DFT results

crystal  symmetry  functional  calculated least direct gap [eV]
Mg2GaPN4  Pc  r2SCAN+rVV10  4.32
NaFeCr2O8  C2/m  r2SCAN+U  2.18
CuAlSn2P4  I-4  r2SCAN+rVV10  1.05
PdGeS3  Pmma  hybrid DFT (HSE06)  2.12